Relaxed structures from a DFT study of interstitial H near the interface of pseudomorphic Al0.5Ga0.5N on GaN(0001)

They can include metastable forms and reference structures, such as a clean host or a free molecule. Learned potentials proposed many of the starting structures, and made any amorphous part.

A periodic cell (Al40Ga120HN160, net moment 1 μB), relaxed in r2SCAN:
321
Lattice="12.7344 0 0 0 11.0283 0 0 0 25.6158" pbc="T T T"
N 3.182 1.836 0.687
N 6.367 1.838 0.734
N 9.553 1.84 0.666
N 12.729 1.842 0.712
N 1.581 4.597 0.666
N 4.776 4.602 0.709
N 7.963 4.597 0.666
N 11.143 4.597 0.719
N 3.182 7.347 0.712
N 6.366 7.345 0.666
N 9.553 7.353 0.718
N 12.729 7.351 0.672
N 1.585 10.107 0.709
N 4.772 10.11 0.687
N 7.966 10.107 0.709
N 11.139 10.109 0.671
Ga 1.58 0.915 1.32
Ga 4.769 0.916 1.334
Ga 7.978 0.916 1.32
Ga 11.136 0.915 1.327
Ga 0.001 3.68 1.341
Ga 3.174 3.69 1.307
Ga 6.374 3.696 1.32
Ga 9.546 3.674 1.329
Ga 1.58 6.43 1.327
Ga 4.779 6.439 1.338
Ga 7.957 6.43 1.327
Ga 11.146 6.435 1.343
Ga 3.173 9.184 1.32
Ga 6.374 9.177 1.307
Ga 9.559 9.191 1.341
Ga 12.723 9.185 1.328
N 1.566 0.91 3.273
N 7.986 0.91 3.273
N 11.139 0.915 3.286
N -0.001 3.676 3.296
N 3.175 3.704 3.265
N 6.373 3.706 3.273
N 9.549 3.673 3.289
N 1.582 6.433 3.287
N 4.776 6.438 3.295
N 7.963 6.433 3.287
N 11.143 6.433 3.297
N 3.162 9.173 3.273
N 6.387 9.171 3.265
N 9.555 9.19 3.296
N 12.728 9.188 3.288
N 4.772 0.918 3.36
Ga 3.109 1.882 3.845
Ga 6.439 1.88 3.841
Ga 4.775 10.023 3.845
Ga 9.563 1.84 3.932
Ga 12.719 1.839 3.929
Ga 1.579 4.606 3.932
Ga 4.773 4.602 3.923
Ga 7.97 4.605 3.932
Ga 11.14 4.596 3.93
Ga 3.173 7.339 3.928
Ga 6.375 7.34 3.931
Ga 9.553 7.353 3.929
Ga 12.729 7.354 3.933
Ga 1.581 10.104 3.923
Ga 7.965 10.104 3.923
Ga 11.142 10.109 3.933
Ga 4.773 0.919 5.843
N 3.143 1.861 5.832
N 6.403 1.86 5.83
N 4.774 10.064 5.832
N 9.547 1.837 5.889
N 12.733 1.836 5.887
N 1.591 4.595 5.889
N 4.773 4.592 5.883
N 7.956 4.595 5.889
N 11.14 4.594 5.888
N 3.18 7.352 5.887
N 6.366 7.353 5.889
N 9.548 7.353 5.887
N 12.732 7.353 5.889
N 1.592 10.11 5.883
N 7.954 10.11 5.883
N 11.141 10.11 5.889
Ga 1.582 0.913 6.528
Ga 7.963 0.912 6.528
Ga 11.141 0.918 6.527
Ga 3.183 3.686 6.528
Ga 6.363 3.685 6.528
Ga 9.55 3.676 6.528
Ga 12.73 3.676 6.527
Ga 1.587 6.434 6.527
Ga 4.773 6.435 6.527
Ga 7.96 6.434 6.527
Ga 11.14 6.433 6.527
Ga 3.172 9.186 6.528
Ga 6.375 9.187 6.528
Ga 9.551 9.188 6.527
Ga 12.73 9.189 6.527
H 4.778 0.92 7.745
N 1.594 0.92 8.487
N 7.953 0.92 8.487
N 11.141 0.917 8.483
N 3.182 3.671 8.484
N 6.366 3.671 8.487
N 9.549 3.675 8.484
N 12.732 3.675 8.486
N 1.589 6.434 8.483
N 4.773 6.428 8.486
N 7.959 6.434 8.483
N 11.141 6.434 8.486
N 0.002 9.193 8.483
N 3.186 9.191 8.487
N 6.362 9.191 8.484
N 9.546 9.192 8.486
N 4.774 0.918 8.755
Ga 9.557 1.839 9.123
Ga 12.725 1.838 9.125
Ga 1.585 4.6 9.123
Ga 4.772 4.593 9.131
Ga 7.964 4.601 9.123
Ga 11.14 4.596 9.124
Ga 3.178 7.344 9.126
Ga 6.37 7.345 9.123
Ga 9.549 7.353 9.124
Ga 12.732 7.354 9.121
Ga 1.589 10.108 9.131
Ga 7.956 10.108 9.131
Ga 11.142 10.108 9.122
Ga 3.125 1.871 9.189
Ga 6.422 1.87 9.193
Ga 4.775 10.042 9.189
N 3.172 1.846 11.121
N 6.373 1.843 11.127
N 9.55 1.838 11.078
N 12.729 1.835 11.084
N 1.591 4.596 11.078
N 4.77 4.592 11.089
N 7.958 4.596 11.079
N 11.137 4.593 11.083
N 3.177 7.35 11.085
N -0.001 7.354 11.077
N 6.367 7.352 11.079
N 9.546 7.351 11.083
N 1.588 10.108 11.088
N 4.775 10.097 11.121
N 7.952 10.108 11.088
N 11.142 10.11 11.078
Ga 1.58 0.916 11.733
Ga 4.771 0.917 11.743
Ga 7.968 0.916 11.733
Ga 11.138 0.917 11.724
Ga 3.176 3.686 11.743
Ga 6.369 3.688 11.733
Ga 9.547 3.674 11.724
Ga 12.732 3.676 11.713
Ga 1.584 6.432 11.724
Ga 4.774 6.435 11.715
Ga 7.957 6.432 11.724
Ga 11.141 6.433 11.711
Ga 3.174 9.183 11.733
Ga 6.371 9.181 11.743
Ga 9.551 9.19 11.713
Ga 12.728 9.188 11.724
N 1.618 0.935 13.68
N 4.742 0.9 13.703
N 7.992 0.935 13.68
N 11.109 0.901 13.691
N 0.03 3.694 13.667
N 3.15 3.662 13.704
N 6.397 3.698 13.68
N 9.517 3.657 13.691
N 1.558 6.414 13.691
N 7.926 6.414 13.692
N 4.805 6.452 13.669
N 11.172 6.451 13.665
N 3.21 9.206 13.68
N 6.337 9.169 13.704
N 9.581 9.208 13.667
N 12.7 9.171 13.691
Al 3.18 1.838 14.278
Ga 6.368 1.839 14.29
Al 9.551 1.839 14.276
Ga 12.731 1.84 14.288
Al 1.587 4.596 14.276
Ga 4.775 4.599 14.293
Al 7.96 4.596 14.276
Ga 11.142 4.596 14.282
Ga 3.182 7.35 14.289
Al 6.367 7.349 14.277
Ga 9.551 7.353 14.282
Al 12.732 7.352 14.271
Ga 1.587 10.107 14.292
Al 4.773 10.107 14.278
Ga 7.962 10.107 14.291
Al 11.141 10.109 14.271
N 3.148 1.819 16.171
N 9.517 1.819 16.169
N 0.027 1.856 16.245
N 6.395 1.855 16.247
N 1.555 4.576 16.169
N 4.803 4.613 16.248
N 7.925 4.576 16.17
N 11.17 4.612 16.241
N 6.332 7.331 16.171
N 12.699 7.333 16.165
N 3.211 7.368 16.246
N 9.579 7.369 16.241
N 1.618 10.126 16.248
N 4.74 10.089 16.172
N 7.987 10.126 16.247
N 11.107 10.09 16.166
Al 1.593 0.921 16.807
Ga 4.765 0.914 16.812
Al 7.962 0.921 16.807
Ga 11.133 0.914 16.81
Al 0.001 3.679 16.806
Ga 3.173 3.672 16.811
Al 6.37 3.679 16.807
Ga 9.542 3.672 16.81
Ga 1.581 6.428 16.81
Al 4.778 6.435 16.809
Ga 7.95 6.428 16.81
Al 11.145 6.435 16.803
Al 3.185 9.192 16.807
Ga 6.357 9.184 16.811
Al 9.554 9.192 16.806
Ga 12.723 9.184 16.81
N 1.625 0.939 18.7
N 7.992 0.939 18.7
N 0.033 3.696 18.698
N 6.4 3.696 18.7
N 4.809 6.453 18.701
N 11.176 6.453 18.695
N 3.217 9.21 18.7
N 9.584 9.21 18.698
N 4.741 0.9 18.77
N 11.109 0.9 18.768
N 3.149 3.657 18.77
N 9.517 3.657 18.768
N 1.557 6.414 18.768
N 7.925 6.414 18.769
N 6.333 9.171 18.77
N 12.7 9.171 18.768
Ga 0.005 1.842 19.334
Al 3.177 1.835 19.335
Ga 6.373 1.842 19.336
Al 9.544 1.835 19.334
Al 1.585 4.592 19.334
Ga 4.781 4.598 19.336
Al 7.953 4.592 19.334
Ga 11.148 4.6 19.333
Al 6.362 7.35 19.334
Al 12.727 7.349 19.333
Ga 3.188 7.357 19.335
Ga 9.557 7.356 19.333
Ga 1.597 10.113 19.335
Al 4.769 10.107 19.335
Ga 7.965 10.113 19.335
Al 11.136 10.106 19.333
N 3.147 1.817 21.227
N 9.513 1.817 21.225
N 1.555 4.574 21.225
N 7.921 4.574 21.225
N 6.33 7.332 21.225
N 12.696 7.331 21.223
N 4.738 10.089 21.227
N 11.105 10.088 21.223
N 0.03 1.856 21.295
N 6.396 1.855 21.297
N 4.805 4.612 21.297
N 11.172 4.614 21.293
N 3.212 7.371 21.295
N 9.581 7.37 21.293
N 1.621 10.127 21.297
N 7.988 10.127 21.297
Al 1.594 0.922 21.863
Ga 4.765 0.914 21.863
Al 7.961 0.922 21.862
Ga 11.132 0.913 21.858
Al 0.002 3.679 21.859
Ga 3.172 3.67 21.861
Al 6.37 3.678 21.863
Ga 9.541 3.671 21.858
Ga 1.58 6.428 21.858
Al 4.778 6.436 21.858
Ga 7.95 6.428 21.858
Al 11.145 6.435 21.861
Al 3.187 9.193 21.863
Ga 6.356 9.185 21.861
Al 9.554 9.192 21.859
Ga 12.722 9.184 21.858
N 1.627 0.941 23.758
N 4.739 0.899 23.825
N 7.992 0.941 23.758
N 11.106 0.898 23.815
N 0.032 3.698 23.752
N 3.146 3.655 23.821
N 6.403 3.695 23.758
N 9.517 3.657 23.815
N 1.554 6.414 23.815
N 7.925 6.413 23.815
N 4.81 6.455 23.75
N 11.177 6.454 23.754
N 3.22 9.211 23.758
N 6.33 9.171 23.821
N 9.587 9.21 23.752
N 12.696 9.169 23.815
Ga 0 1.843 24.378
Al 3.179 1.836 24.395
Ga 6.37 1.84 24.387
Al 9.55 1.838 24.386
Al 1.583 4.595 24.386
Ga 4.779 4.601 24.375
Al 7.959 4.595 24.386
Ga 11.146 4.599 24.383
Al 6.364 7.347 24.385
Ga 3.186 7.351 24.377
Ga 9.556 7.355 24.383
Al 12.729 7.35 24.39
Ga 1.591 10.11 24.375
Al 4.771 10.108 24.395
Ga 7.966 10.11 24.375
Al 11.138 10.107 24.389

A periodic cell (Al40Ga120HN160, net moment 1 μB), relaxed in r2SCAN:
321
Lattice="12.7344 0 0 0 11.0283 0 0 0 25.6158" pbc="T T T"
N 0 1.836 0.721
N 3.181 1.834 0.675
N 6.369 1.836 0.721
N 9.548 1.834 0.675
N 1.589 4.588 0.674
N 4.777 4.59 0.72
N 7.957 4.591 0.675
N 11.143 4.593 0.721
N 3.185 7.348 0.723
N 6.367 7.347 0.673
N 12.73 7.347 0.673
N 9.552 7.35 0.721
N 1.593 10.107 0.723
N 4.773 10.105 0.677
N 7.961 10.108 0.72
N 11.139 10.106 0.674
Ga 1.596 0.921 1.34
Ga 4.77 0.915 1.327
Ga 7.965 0.919 1.343
Ga 11.136 0.913 1.33
Ga 0.003 3.675 1.342
Ga 3.178 3.669 1.33
Ga 6.373 3.675 1.342
Ga 9.545 3.669 1.331
Ga 1.582 6.423 1.323
Ga 4.784 6.43 1.336
Ga 7.954 6.426 1.33
Ga 11.146 6.432 1.342
Ga 3.188 9.19 1.34
Ga 6.364 9.183 1.326
Ga 9.555 9.19 1.342
Ga 12.725 9.183 1.326
N 1.592 0.918 3.296
N 4.774 0.916 3.288
N 7.961 0.915 3.297
N 11.139 0.913 3.29
N -0.001 3.671 3.297
N 3.181 3.668 3.291
N 6.37 3.671 3.297
N 9.548 3.67 3.29
N 1.583 6.421 3.283
N 4.783 6.424 3.291
N 7.958 6.427 3.289
N 11.142 6.429 3.296
N 3.185 9.184 3.303
N 6.37 9.183 3.285
N 9.552 9.187 3.297
N 12.727 9.183 3.285
Ga 3.184 1.833 3.929
Ga 6.369 1.833 3.924
Ga 9.551 1.835 3.929
Ga 12.729 1.833 3.924
Ga 1.59 4.585 3.926
Ga 4.776 4.585 3.922
Ga 7.961 4.591 3.928
Ga 11.139 4.59 3.925
Ga 3.182 7.328 3.89
Ga 6.371 7.347 3.924
Ga 9.549 7.347 3.925
Ga 12.731 7.347 3.924
Ga 1.579 10.107 3.905
Ga 4.787 10.109 3.909
Ga 7.96 10.105 3.924
Ga 11.14 10.106 3.928
N 3.183 1.828 5.893
N 6.367 1.831 5.886
N 9.55 1.835 5.888
N 12.732 1.831 5.886
N 1.59 4.585 5.886
N 4.775 4.585 5.885
N 7.959 4.591 5.886
N 11.14 4.59 5.884
N 3.182 7.309 5.861
N 6.368 7.348 5.885
N 9.549 7.348 5.884
N 12.731 7.348 5.885
N 1.586 10.099 5.875
N 4.779 10.099 5.877
N 7.958 10.106 5.885
N 11.141 10.106 5.887
Ga 3.182 9.138 6.362
Ga 1.583 0.915 6.516
Ga 4.781 0.915 6.516
Ga 7.961 0.915 6.522
Ga 11.138 0.916 6.522
Ga 3.183 3.669 6.52
Ga 6.37 3.671 6.518
Ga 9.55 3.672 6.521
Ga 12.729 3.671 6.518
Ga 1.579 6.419 6.507
Ga 4.786 6.419 6.506
Ga 7.962 6.427 6.519
Ga 11.137 6.427 6.519
Ga 6.374 9.184 6.515
Ga 9.549 9.185 6.518
Ga 12.726 9.184 6.515
H 3.179 10.307 8.081
N 3.183 9.337 8.435
N 1.589 0.907 8.49
N 4.778 0.909 8.488
N 7.958 0.921 8.484
N 11.142 0.921 8.482
N 0.001 3.684 8.48
N 3.183 3.678 8.48
N 6.364 3.685 8.48
N 9.55 3.676 8.479
N 7.96 6.431 8.478
N 11.139 6.43 8.48
N 1.593 6.457 8.47
N 4.772 6.458 8.472
N 6.395 9.181 8.478
N 9.55 9.185 8.479
N 12.706 9.181 8.478
Ga 3.184 1.844 9.13
Ga 9.551 1.844 9.118
Ga 6.373 1.852 9.12
Ga 12.725 1.851 9.12
Ga 1.59 4.596 9.116
Ga 4.775 4.595 9.118
Ga 7.963 4.596 9.117
Ga 11.137 4.595 9.12
Ga 3.181 7.293 9.132
Ga 6.384 7.349 9.123
Ga 9.549 7.349 9.12
Ga 12.718 7.349 9.123
Ga 7.98 10.114 9.123
Ga 11.12 10.115 9.121
Ga 1.457 10.132 9.198
Ga 4.908 10.134 9.194
N 3.184 1.845 11.081
N 6.362 1.844 11.08
N 9.551 1.843 11.074
N 12.73 1.844 11.08
N 1.594 4.609 11.07
N 4.769 4.606 11.076
N 7.96 4.6 11.073
N 11.137 4.598 11.079
N 3.179 7.378 11.059
N 6.37 7.359 11.076
N 9.546 7.355 11.08
N 12.732 7.359 11.076
N 1.574 10.114 11.113
N 4.789 10.117 11.107
N 7.956 10.113 11.082
N 11.141 10.116 11.076
Ga 1.588 0.94 11.726
Ga 4.776 0.938 11.737
Ga 7.96 0.927 11.712
Ga 11.137 0.924 11.723
Ga 3.18 3.686 11.722
Ga 6.368 3.686 11.709
Ga 9.547 3.678 11.72
Ga 12.733 3.686 11.709
Ga 1.582 6.441 11.721
Ga 4.781 6.443 11.71
Ga 7.959 6.433 11.722
Ga 11.138 6.435 11.712
Ga 3.183 9.207 11.721
Ga 6.382 9.186 11.744
Ga 9.55 9.194 11.714
Ga 12.712 9.186 11.744
N 1.623 0.944 13.671
N 4.744 0.908 13.695
N 7.99 0.942 13.664
N 11.111 0.905 13.689
N 0.032 3.701 13.662
N 3.151 3.664 13.687
N 6.397 3.701 13.662
N 9.518 3.662 13.687
N 1.562 6.423 13.684
N 7.927 6.419 13.688
N 4.804 6.46 13.659
N 11.174 6.456 13.664
N 3.215 9.215 13.665
N 6.338 9.175 13.699
N 9.582 9.213 13.666
N 12.699 9.175 13.699
Al 3.183 1.846 14.276
Ga 6.37 1.846 14.285
Al 9.55 1.843 14.27
Ga 12.732 1.846 14.285
Al 1.591 4.601 14.269
Ga 4.776 4.602 14.281
Al 7.959 4.599 14.27
Ga 11.142 4.6 14.281
Ga 3.184 7.359 14.286
Al 6.368 7.354 14.274
Ga 9.551 7.357 14.283
Al 12.732 7.354 14.274
Ga 1.591 10.116 14.287
Al 4.776 10.115 14.275
Ga 7.963 10.117 14.288
Al 11.139 10.115 14.276
N 3.149 1.823 16.167
N 9.516 1.822 16.164
N 0.028 1.859 16.241
N 6.396 1.859 16.241
N 1.558 4.58 16.163
N 4.804 4.617 16.238
N 7.925 4.579 16.163
N 11.171 4.615 16.239
N 6.332 7.335 16.166
N 12.7 7.335 16.166
N 3.212 7.373 16.24
N 9.579 7.372 16.241
N 1.621 10.13 16.242
N 4.741 10.094 16.166
N 7.988 10.13 16.243
N 11.108 10.094 16.168
Al 1.595 0.926 16.806
Ga 4.767 0.918 16.81
Al 7.963 0.925 16.806
Ga 11.133 0.918 16.81
Al 0.003 3.683 16.804
Ga 3.174 3.676 16.809
Al 6.371 3.683 16.804
Ga 9.542 3.674 16.808
Ga 1.583 6.431 16.811
Al 4.779 6.439 16.806
Ga 7.95 6.431 16.809
Al 11.145 6.438 16.805
Al 3.187 9.196 16.807
Ga 6.358 9.188 16.81
Al 9.554 9.195 16.807
Ga 12.725 9.188 16.81
N 1.626 0.941 18.697
N 7.993 0.941 18.697
N 0.035 3.699 18.696
N 6.401 3.699 18.696
N 4.809 6.455 18.697
N 11.177 6.455 18.697
N 3.218 9.212 18.698
N 9.585 9.212 18.698
N 4.742 0.902 18.767
N 11.11 0.902 18.767
N 3.151 3.66 18.767
N 9.518 3.659 18.766
N 1.559 6.416 18.767
N 7.926 6.416 18.767
N 6.334 9.173 18.767
N 12.701 9.173 18.767
Ga 0.007 1.844 19.336
Al 3.178 1.837 19.335
Ga 6.374 1.844 19.336
Al 9.545 1.837 19.335
Al 1.586 4.594 19.335
Ga 4.782 4.601 19.336
Al 7.954 4.594 19.334
Ga 11.149 4.601 19.335
Ga 3.19 7.358 19.337
Al 6.362 7.351 19.335
Ga 9.557 7.358 19.336
Al 12.729 7.351 19.335
Ga 1.598 10.115 19.337
Al 4.77 10.108 19.336
Ga 7.966 10.115 19.336
Al 11.137 10.108 19.335
N 3.147 1.817 21.225
N 9.514 1.818 21.225
N 1.555 4.574 21.225
N 7.923 4.574 21.225
N 6.331 7.332 21.226
N 12.698 7.332 21.226
N 4.739 10.089 21.226
N 11.106 10.089 21.225
N 0.031 1.856 21.295
N 6.398 1.856 21.295
N 4.806 4.613 21.295
N 11.173 4.613 21.295
N 3.214 7.37 21.296
N 9.581 7.37 21.295
N 1.622 10.127 21.296
N 7.989 10.127 21.295
Al 1.595 0.922 21.864
Ga 4.766 0.914 21.863
Al 7.963 0.922 21.864
Ga 11.133 0.914 21.863
Al 0.003 3.678 21.864
Ga 3.174 3.671 21.863
Al 6.371 3.678 21.864
Ga 9.541 3.671 21.863
Ga 1.582 6.428 21.863
Al 4.779 6.435 21.864
Ga 7.949 6.427 21.863
Al 11.146 6.435 21.864
Al 3.187 9.193 21.865
Ga 6.358 9.185 21.863
Al 9.554 9.193 21.864
Ga 12.725 9.185 21.863
N 1.627 0.938 23.758
N 4.741 0.897 23.821
N 7.995 0.939 23.757
N 11.107 0.898 23.82
N 0.035 3.695 23.757
N 3.149 3.654 23.819
N 6.403 3.695 23.757
N 9.516 3.655 23.82
N 1.557 6.411 23.821
N 7.925 6.411 23.819
N 4.811 6.452 23.758
N 11.178 6.452 23.756
N 3.219 9.209 23.759
N 6.332 9.169 23.82
N 9.586 9.209 23.756
N 12.699 9.169 23.82
Ga 0.004 1.839 24.386
Al 3.18 1.834 24.393
Ga 6.372 1.839 24.386
Al 9.547 1.835 24.394
Al 1.588 4.59 24.393
Ga 4.78 4.595 24.385
Al 7.956 4.591 24.394
Ga 11.147 4.596 24.386
Al 6.365 7.348 24.392
Al 12.73 7.348 24.392
Ga 3.188 7.353 24.386
Ga 9.555 7.353 24.386
Ga 1.596 10.111 24.386
Al 4.772 10.106 24.394
Ga 7.964 10.111 24.385
Al 11.138 10.106 24.393

A periodic cell (Al40Ga120HN160, charge -1), relaxed in r2SCAN:
321
Lattice="12.7344 0 0 0 11.0283 0 0 0 25.6158" pbc="T T T"
N 3.177 1.834 0.669
N 6.369 1.836 0.714
N 9.551 1.838 0.673
N 12.73 1.84 0.719
N 1.585 4.594 0.674
N 4.774 4.598 0.715
N 7.957 4.594 0.674
N 11.142 4.592 0.728
N 9.55 7.348 0.727
N 12.73 7.346 0.681
N 3.178 7.355 0.72
N 6.368 7.353 0.674
N 1.59 10.103 0.718
N 4.771 10.104 0.671
N 7.96 10.103 0.718
N 11.138 10.105 0.679
Ga 1.589 0.917 1.339
Ga 4.767 0.913 1.33
Ga 7.968 0.917 1.339
Ga 11.134 0.914 1.341
Ga 3.175 3.672 1.331
Ga 6.371 3.678 1.343
Ga 9.54 3.672 1.347
Ga 1.586 6.426 1.347
Ga 4.778 6.443 1.341
Ga 7.949 6.426 1.347
Ga 6.357 9.188 1.344
Ga 12.727 9.182 1.343
Ga 0.005 3.678 1.359
Ga 11.145 6.432 1.358
Ga 3.188 9.195 1.356
Ga 9.553 9.188 1.355
N 1.574 0.908 3.278
N 4.77 0.919 3.274
N 7.975 0.908 3.277
N 11.138 0.912 3.294
N 0.003 3.676 3.309
N 3.179 3.674 3.275
N 6.364 3.676 3.283
N 9.541 3.674 3.302
N 1.591 6.425 3.302
N 7.95 6.425 3.302
N 11.141 6.427 3.308
N 4.774 6.455 3.279
N 3.185 9.199 3.305
N 6.36 9.197 3.298
N 9.551 9.181 3.304
N 12.728 9.179 3.297
Ga 3.168 1.83 3.91
Ga 6.376 1.828 3.907
Ga 9.549 1.834 3.939
Ga 12.73 1.833 3.936
Ga 4.771 4.611 3.908
Ga 11.138 4.586 3.944
Ga 0.001 7.342 3.945
Ga 9.544 7.341 3.942
Ga 3.182 7.358 3.939
Ga 6.362 7.359 3.942
Ga 1.586 10.107 3.936
Ga 7.957 10.107 3.936
Ga 11.14 10.103 3.941
Ga 1.606 4.585 3.964
Ga 7.94 4.584 3.964
Ga 4.773 10.129 3.962
N 3.107 1.795 5.824
N 6.437 1.793 5.821
N 4.771 4.682 5.822
N 9.562 1.834 5.893
N 12.716 1.833 5.891
N 1.623 4.573 5.914
N 7.92 4.573 5.914
N 11.138 4.583 5.899
N 9.545 7.334 5.897
N 12.733 7.335 5.899
N 3.173 7.377 5.894
N 6.371 7.377 5.896
N 1.573 10.095 5.891
N 7.97 10.095 5.891
N 11.139 10.098 5.896
N 4.772 10.153 5.913
Ga 1.57 0.907 6.513
Ga 7.973 0.907 6.513
Ga 11.139 0.914 6.528
Ga 0.016 3.673 6.528
Ga 9.527 3.673 6.528
Ga 1.604 6.413 6.528
Ga 7.94 6.413 6.528
Ga 11.139 6.419 6.53
Ga 4.771 6.459 6.513
Ga 3.188 9.215 6.528
Ga 6.355 9.215 6.529
Ga 9.547 9.173 6.528
Ga 12.731 9.174 6.528
Ga 4.772 1.042 6.56
Ga 3.287 3.614 6.56
Ga 6.254 3.612 6.561
H 4.774 2.757 7.192
N 1.59 0.917 8.483
N 4.772 0.868 8.543
N 7.953 0.917 8.483
N 11.139 0.917 8.488
N 3.139 3.697 8.543
N 6.405 3.697 8.547
N 9.554 3.673 8.49
N 12.723 3.673 8.492
N 1.58 6.435 8.49
N 4.771 6.427 8.484
N 7.963 6.436 8.49
N 11.138 6.431 8.492
N 3.175 9.179 8.493
N 6.367 9.179 8.491
N 9.548 9.19 8.49
N 12.729 9.19 8.488
Ga -0.001 1.836 9.116
Ga 3.191 1.841 9.118
Ga 6.352 1.84 9.121
Ga 9.544 1.837 9.113
Ga 1.57 4.603 9.133
Ga 4.771 4.58 9.12
Ga 7.976 4.603 9.134
Ga 11.138 4.589 9.118
Ga 3.177 7.341 9.115
Ga 6.366 7.342 9.113
Ga 9.547 7.353 9.118
Ga 12.731 7.354 9.116
Ga 1.591 10.109 9.116
Ga 4.773 10.083 9.133
Ga 7.95 10.109 9.116
Ga 11.14 10.11 9.115
N 3.18 1.835 11.087
N 6.363 1.832 11.092
N 9.549 1.837 11.077
N 12.728 1.834 11.083
N 1.579 4.6 11.097
N 4.769 4.593 11.092
N 7.969 4.6 11.097
N 11.137 4.591 11.085
N 3.176 7.345 11.084
N 6.367 7.347 11.078
N 9.546 7.351 11.084
N 12.731 7.353 11.078
N 1.585 10.105 11.083
N 4.774 10.094 11.097
N 7.953 10.105 11.083
N 11.141 10.109 11.076
Ga 1.59 0.917 11.705
Ga 4.77 0.91 11.711
Ga 7.956 0.917 11.705
Ga 11.137 0.917 11.713
Ga 3.175 3.674 11.712
Ga 6.368 3.676 11.701
Ga 9.549 3.672 11.721
Ga 12.729 3.674 11.71
Ga 1.583 6.432 11.721
Ga 4.773 6.43 11.705
Ga 7.956 6.432 11.721
Ga 11.14 6.432 11.704
Ga 3.179 9.183 11.709
Ga 6.364 9.181 11.719
Ga 9.549 9.19 11.703
Ga 12.728 9.188 11.714
N 1.618 0.934 13.664
N 4.741 0.897 13.688
N 7.989 0.934 13.665
N 11.108 0.898 13.686
N 0.026 3.691 13.668
N 3.148 3.656 13.688
N 6.397 3.693 13.664
N 9.519 3.654 13.692
N 1.556 6.415 13.692
N 7.926 6.415 13.692
N 11.171 6.449 13.663
N 4.804 6.451 13.665
N 3.209 9.205 13.667
N 6.335 9.168 13.691
N 9.58 9.207 13.662
N 12.699 9.17 13.686
Al 3.181 1.836 14.26
Ga 6.365 1.837 14.271
Al 9.549 1.835 14.265
Ga 12.732 1.835 14.276
Al 1.589 4.593 14.262
Ga 4.773 4.593 14.272
Al 7.957 4.593 14.262
Ga 11.141 4.594 14.277
Al 6.365 7.35 14.266
Ga 3.182 7.35 14.277
Ga 9.55 7.352 14.276
Al 12.731 7.351 14.264
Ga 1.589 10.107 14.276
Al 4.773 10.107 14.261
Ga 7.958 10.108 14.275
Al 11.14 10.107 14.262
N 3.147 1.817 16.16
N 9.516 1.816 16.162
N 0.026 1.853 16.238
N 6.394 1.853 16.235
N 1.555 4.574 16.161
N 4.802 4.61 16.235
N 7.924 4.574 16.161
N 11.169 4.611 16.238
N 6.331 7.33 16.163
N 12.698 7.332 16.162
N 3.21 7.367 16.238
N 9.578 7.368 16.237
N 1.618 10.124 16.237
N 4.74 10.087 16.16
N 7.987 10.124 16.237
N 11.107 10.088 16.16
Al 1.593 0.919 16.797
Ga 4.765 0.912 16.8
Al 7.96 0.919 16.797
Ga 11.132 0.912 16.803
Al 0.001 3.676 16.798
Ga 3.173 3.669 16.8
Al 6.369 3.676 16.796
Ga 9.54 3.669 16.802
Ga 1.581 6.426 16.802
Al 4.777 6.433 16.798
Ga 7.949 6.426 16.802
Al 11.144 6.434 16.799
Al 3.185 9.191 16.797
Ga 6.356 9.184 16.802
Al 9.553 9.191 16.799
Ga 12.723 9.184 16.803
N 1.624 0.937 18.692
N 7.992 0.937 18.692
N 0.032 3.694 18.692
N 6.4 3.695 18.691
N 4.808 6.451 18.692
N 11.175 6.452 18.693
N 3.216 9.209 18.692
N 9.584 9.209 18.692
N 4.741 0.899 18.761
N 11.108 0.898 18.763
N 3.149 3.656 18.761
N 9.516 3.655 18.762
N 1.556 6.413 18.762
N 7.925 6.413 18.762
N 6.333 9.17 18.762
N 12.699 9.169 18.763
Ga 0.005 1.841 19.331
Al 3.177 1.833 19.329
Ga 6.372 1.841 19.33
Al 9.544 1.833 19.331
Al 1.585 4.59 19.33
Ga 4.78 4.597 19.331
Al 7.952 4.59 19.33
Ga 11.148 4.598 19.332
Al 6.36 7.347 19.33
Al 12.727 7.348 19.331
Ga 3.188 7.354 19.331
Ga 9.556 7.355 19.332
Ga 1.597 10.112 19.331
Al 4.768 10.105 19.329
Ga 7.964 10.112 19.331
Al 11.136 10.104 19.332
N 3.145 1.815 21.22
N 9.513 1.816 21.221
N 1.553 4.573 21.221
N 7.921 4.573 21.22
N 6.33 7.329 21.22
N 12.696 7.329 21.222
N 4.737 10.087 21.219
N 11.105 10.086 21.222
N 0.029 1.855 21.291
N 6.397 1.854 21.29
N 4.804 4.612 21.291
N 11.172 4.612 21.291
N 3.212 7.368 21.29
N 9.58 7.368 21.292
N 1.62 10.125 21.291
N 7.989 10.125 21.291
Al 1.593 0.919 21.863
Ga 4.764 0.912 21.861
Al 7.962 0.919 21.863
Ga 11.131 0.911 21.863
Al 0.002 3.677 21.863
Ga 3.172 3.669 21.861
Al 6.37 3.677 21.862
Ga 9.54 3.67 21.863
Ga 1.58 6.426 21.863
Al 4.777 6.435 21.863
Ga 7.948 6.426 21.863
Al 11.145 6.434 21.866
Al 3.185 9.191 21.862
Ga 6.356 9.183 21.861
Al 9.553 9.19 21.865
Ga 12.723 9.182 21.864
N 1.624 0.937 23.754
N 4.738 0.897 23.814
N 7.995 0.937 23.754
N 11.106 0.896 23.818
N 0.032 3.696 23.755
N 3.146 3.655 23.816
N 6.402 3.696 23.753
N 9.515 3.655 23.817
N 1.554 6.412 23.817
N 7.923 6.412 23.817
N 4.809 6.455 23.755
N 11.176 6.451 23.759
N 3.217 9.21 23.752
N 6.331 9.169 23.815
N 9.585 9.207 23.756
N 12.697 9.167 23.819
Ga 0.001 1.841 24.39
Al 3.177 1.834 24.394
Ga 6.371 1.839 24.387
Al 9.547 1.836 24.397
Al 1.585 4.592 24.398
Ga 4.778 4.598 24.387
Al 7.955 4.592 24.398
Ga 11.145 4.595 24.396
Al 12.729 7.347 24.402
Ga 3.184 7.355 24.391
Al 6.364 7.35 24.398
Ga 9.553 7.352 24.396
Ga 1.595 10.108 24.39
Al 4.77 10.105 24.395
Ga 7.962 10.108 24.39
Al 11.137 10.104 24.4
